## NaBi₂MnO₆ in #146
r²SCAN+U shifted to the HSE06 gap results
calculated onset above band gap: 0.17 eV
onset of direct absorption at 10 per μm: 1.52 eV
direct absorption at 589 nm: 0.12 per μm
efficiency of an ideal solar cell 0.5 μm thick by direct absorption: 21.0 %